DFT results

Crystal, Space group, Method, Reflectance (450 nm) [%], Reflectance (550 nm) [%], Reflectance (633 nm) [%], Reflectance (650 nm) [%]
tetragonal BaSc2Bi2S, "P4/mmm, no. 123", r2SCAN+rVV10, 45, 44, 38, 37
GaNb2Te4, C2/m, r2SCAN+rVV10, 43, 42, 40, 39
A15 Nb3Sn, Pm-3n, r2SCAN meta-GGA, 54, 54, 58, 58
orthorhombic Ti4Ru3Ir, "Pmmm, no. 47", r2SCAN meta-GGA, 62, 56, 57, 57